First-principles data

PET-OMAD-S+D3(BJ) (machine-learned potential) gives C2ClNO [P-1] a lowest optical phonon frequency at Γ (imaginary shown as negative) of 57.96 cm⁻¹. DFT-PBEsol gives cubic Lu3Zr [Pm-3m] (on the lattice of Sc3Zr) (remark: without LO-TO splitting) a maximum zone-center phonon frequency (no LO-TO splitting) of 148 cm⁻¹. PET-OMAD-S (machine-learned potential) predicts that rhombohedral ordered SnSi1.5Ge0.5C2 [R3m] (at 6 GPa) (remark: without LO-TO splitting) has a maximum zone-center phonon frequency (no LO-TO splitting) of 850 cm⁻¹. BLYP predicts that rhombohedral InAl4N2P3 [R3m] has a ΔHf of -0.66 eV per atom. DFT-r2SCAN predicts that orthorhombic GaAlNP [P2221] has a mean atomic volume of 15.1 A^3/atom. DFT-r2SCAN predicts that tetragonal Mg2LaSi2 [P4/mmm] (remark: doubtful) has a Drude plasma frequency for light polarized along c of 2.928 eV and a c-axis resistivity–mean free path product of 36.50 10⁻¹⁶ Ω m². DFT-HSE06 gives orthorhombic Mg3Ir2Cu [Cmmm] a density of states N(E) averaged over approximately EF ± 0.2 eV of 0.176 states/eV per atom, a Voigt–Reuss–Hill shear modulus of 66.30 GPa, an E_VRH of 169.0 GPa, a Poisson's ratio (Voigt–Reuss–Hill average) of 0.274, a longitudinal wave velocity of the polycrystalline aggregate of 4.682 km s⁻¹ and a shear sound speed (polycrystalline) of 2.611 km s⁻¹. HSE06+D3 gives rhombohedral CaAgSeCl [R-3m] (+3% biaxial strain in the (0001) plane) (remark: without LO-TO splitting) a maximum zone-center phonon frequency (no LO-TO splitting) of 244 cm⁻¹. r2SCAN+SOC gives tetragonal BaPt2Zn2 [I4/mmm] (remark: doubtful: it includes the strain energy of another functional's geometry) a ΔHf of -0.66 eV per atom. DFT-PBEsol predicts that triclinic InSb2Te [P-1] (-1.5% biaxial strain in the (010) plane, other dimensions held) has a strain energy of 4.555 meV atom⁻¹ and a direction-averaged in-plane stress σip (positive for tension) of -1.728 GPa. DFT-PBEsol gives Zr2TiAu [P4/mmm] (remark: without LO-TO splitting) a maximum zone-center phonon frequency (no LO-TO splitting) of 244 cm⁻¹. DFT-PBEsol predicts that SrPtSO6 [P312] has a mean atomic volume of 12.3 A^3/atom.